Calculated properties

Crystal	Case	Method	Remark	Result
monoclinic gallia	Co incorporated on the Ga sublattice, charge 0, on the Ga site with 6 O at 1.94 to 2.07 Å, atom: O with 3 Ga at 1.87 to 2.08 Å and 1 Co at 1.93 Å, 1.9 Å from the defect	PBEsol ΔSCF on r2SCAN geometries	such values missed their lab check; the ground state's spin is unsure	core-level O 1s binding-energy shift (relative to the same site in the perfect crystal) 0.07 eV; core-level O 1s binding-energy shift (relative to the mean over O's sites in the perfect crystal) 0.19 eV
a Si dangling bond (backed by three C) near the interface of SiO2 on the polar faces of 4H-SiC	0.8 Å into the 4H-SiC from interface 1, the Si face, (0001), of 4H-SiC against SiO2, total charge 0, reaction: Si-H + H′2 → Si-H′ + HH′	HISS	one path at one site in one model; an end point may not be fully relaxed; the products have a lower arrangement; the same calculation in HSE06 missed its lab check	energy of the final state relative to the neutral passivated site alone and H2 in the gas 0.16 eV